Computed values

At the PBEsol level, a neutral C-site vacancy (site 2 of 2) in HfC (space group P6_3mc) (32-atom cell) (remark: doubtful: the moment doesn't fit the electron count, so bands are partly filled on this k-mesh) shows a net spin moment of the cell of 0.595 μB and a largest spin moment on one atom of 0.038 μB. According to PBEsol, a neutral O-site vacancy (site 1 of 6) in Ba2SrTi3O9 (space group Amm2) (30-atom cell) (remark: doubtful: the moment doesn't fit the electron count, so bands are partly filled on this k-mesh) has a net spin moment of the cell of 1.149 μB and a largest spin moment on one atom of 0.129 μB. According to r²SCAN, substitutional Sb on the S site in Cd4SSeTe2 (space group Pm) (1 in 4) (remark: doubtful) has a net spin moment of the cell of 0.500 μB and a largest spin moment on one atom of 0.091 μB. At the LDA level, substitutional Te on the I site in a sheet of NbS2I2 (8.33% Te) shows a net spin moment of the cell of 0.998 μB and a largest spin moment on one atom of 0.253 μB.